{"formula": "COOH adsorbed on Mo(110) precovered with 5.3 Cl per nm²", "case": "1.12 nm² cell", "xc": "rev-vdW-DF2", "shortest O-Mo distance (adsorbate O, surface Mo) [Å]": 2.12, "shortest C-Mo distance (adsorbate C, surface Mo) [Å]": 2.15, "longest O-C bond length in the adsorbate [Å]": 1.38, "r(O–H) within the adsorbate [Å]": 0.98}